Crystal  System  Method  Remark  C-H separation at the saddle point for the dissociating bond [Å]  ν‡ (magnitude of the imaginary frequency, fixed slab) [cm-1]  Bader charge on the adsorbate in the transition state (net) [e]  ZPE correction to E_a,fwd [eV]
the reaction Ni(Me-amd)* → Ni(CH3NC(CH3)NCH2)* + H* on Ni/Si-terminated NiSi(111)  Me-amd: N,N'-dimethylacetamidinate  rev-vdW-DF2  the barrier may be too low, as DFT didn't follow the whole path  1.69  849  -0.72  -0.16
cyclo[CH2CH2CH2CH2CHCH]_ads → cyclo[CH2CH2CH2CHCHCH]_ads + H_ads at the iridium (211) surface  -  rev-vdW-DF2  -  1.35  299  0.04  -0.08